Compound; Space group; Theory; Calculated smallest direct gap [eV]
cadmium zirconium nitride CdZrN2; #166; LAK; 2.655
SiGeC2; #187; DFT-HSE06; 2.129